When ST12 Ge (+3% biaxial strain in the (100) plane, other dimensions held) is calculated with hybrid DFT (HSE06) (remark: doubtful: the k-mesh, or the interpolation on it, may be too coarse), the onset of strong absorption (10 per μm) is 1.566 eV.

When MoO3-II (space group P21/m, No. 11) (+1.5% shear strain between [100] and [010]) is calculated with rev-vdW-DF2, the onset of strong absorption (10 per μm) is 2.915 eV, the reflectance at 589 nm is 23.39 %, the refractive index at 589 nm is 2.873, the extinction coefficient at 589 nm is 0.000, the refractive index at 193 nm is 1.832 and the extinction coefficient at 193 nm is 0.952. Measurements on unstrained MoO3 (Pnma) find a refractive index of 2.3.

When RbAs4N3O6 (space group P6/mmm) (on the lattice of KAs4N3O6) is calculated with r2SCAN+D3(BJ), the onset of strong absorption (10 per μm) is 4.267 eV, the reflectance at 589 nm is 11.45 %, the refractive index at 589 nm is 2.023, the extinction coefficient at 589 nm is 0.000, the refractive index at 193 nm is 2.133 and the extinction coefficient at 193 nm is 0.789.

We ran hybrid DFT (HSE06) on ordered Si1.5Ge0.5C3 (space group Cm, No. 8) (-1.2% uniaxial strain along [100]) and found that its onset of strong absorption (10 per μm) is 4.276 eV, its reflectance at 589 nm is 22.07 %, its refractive index at 589 nm is 2.772, its extinction coefficient at 589 nm is 0.008, its refractive index at 193 nm is 3.619 and its extinction coefficient at 193 nm is 1.039.

We ran mBJ on AuCl3 (space group P21/c, No. 14) and found that its onset of strong absorption (10 per μm) is 2.296 eV, its reflectance at 589 nm is 20.51 %, its refractive index at 589 nm is 2.647, its extinction coefficient at 589 nm is 0.140, its refractive index at 193 nm is 1.488 and its extinction coefficient at 193 nm is 0.147.

We ran DFT (r2SCAN) on beta-AgAlO2 (+1.5% uniaxial strain along [010], other dimensions held) and found that its onset of strong absorption (10 per μm) is 4.049 eV, its reflectance at 589 nm is 11.40 %, its refractive index at 589 nm is 2.013, its extinction coefficient at 589 nm is 0.105, its refractive index at 193 nm is 2.075 and its extinction coefficient at 193 nm is 0.550.

We ran revTPSS on MoSe2 (space group P-6m2, No. 187) (at 0.5 GPa) and found that its onset of strong absorption (10 per μm) is 1.779 eV, its reflectance at 589 nm is 42.97 %, its refractive index at 589 nm is 4.681, its extinction coefficient at 589 nm is 0.747, its refractive index at 193 nm is 1.312 and its extinction coefficient at 193 nm is 2.371. Experimentally, MoSe2 (2H, P63/mmc) at ambient pressure has a refractive index of 3.26 (at 400 nm, Kramers-Kronig reflectivity).

We ran mBJ on InAl2As3 (space group Cm, No. 8) (Cm order) and found that its onset of strong absorption (10 per μm) is 2.855 eV, its reflectance at 589 nm is 29.87 %, its refractive index at 589 nm is 3.409, its extinction coefficient at 589 nm is 0.077, its refractive index at 193 nm is 1.365 and its extinction coefficient at 193 nm is 2.644.